Computed values

compound & system & functional & remark & non-dissociative adsorption energy (negative if bound) [eV] \\
\hline
amorphous SiO2 with 4.1 OH per nm² & MoO2Cl2 adsorbed on a full inhibitor layer of 1,2,4-triazole (bound by triazole + OH* → C2H2N3* + H2O; 3.4 per nm²), 1.45 nm² cell & rev-vdW-DF2//r²SCAN+rVV10 & not checked against measurements; one patch of a glass that a learned potential made; the slab has a lower form & -0.96 \\